Q: What does r2SCAN+rVV10 give for the reaction La(OCH3)2* + F* → La vacancy + LaF(OCH3)2(g) at a top La atom (originally bonded to 9 F) on LaF3 (0001) (1.33 nm² supercell) (remark: not checked against measurements)?
A: The desorption energy of the etch product is 6.52 eV.

Task: estimate the r²SCAN result for an O atom (bonded to 2 In and 1 Zn; 2.73 Å from the defect) at an O vacancy holding one H (charge -1; as H on metal; the missing O was bonded to 2 In and 1 Ga; nearest metals Ga at 1.5 Å, In at 1.8 Å, In at 2.3 Å, Zn at 3.1 Å and Zn at 3.2 Å) in a-InGaZnO4 (cooling rate 3 K/ps) (remark: not checked against measurements; a learned potential made the glass; it may ionize in a larger cell; metals trap two of the electrons, and in HSE06 such forms are almost never as stable as charge +1; without the cell's charged background, about 0.2 eV higher per unit of positive charge; with the core hole its sign may differ).
Answer: initial-state O 1s binding-energy shift (relative to its element's mean in the defect-free film) -0.68 eV and initial-state O 1s binding-energy shift (relative to the same atom without the defect) -0.27 eV

Q: What does ωB97M-V//ωB97X-D3(BJ) give for the gas-phase ion-pair formation e⁻ + GeHEt3 → GeEt3⁺ + H⁻ + e⁻ (remark: not checked against measurements)?
A: The thermochemical threshold energy at 0 K is 8.86 eV.

Task: estimate the HSE06 on r2SCAN geometries result for a Zn atom (bonded to 4 O at 1.95 to 2.02 Å) in amorphous In-Zn oxide (In:Zn = 1:3) (defect-free, quenched sample 3) (remark: such values missed their lab check; a learned potential made the glass).
Answer: quadrupole coupling C_Q of ⁶⁷Zn -13.7 MHz